Ra2BiTaO6 (C2/m) / r2SCAN shifted to the HSE06 gap / direct absorption edge (α = 1 μm⁻¹) 3.89 eV / calculated onset–gap separation (E_onset − E_gap) 0.10 eV / direct absorption edge (α = 10 μm⁻¹) 4.35 eV / α at 589 nm (direct transitions only) 0.00 per μm / ideal solar cell efficiency for a 0.5 μm thick absorber with direct absorption only 0.1 %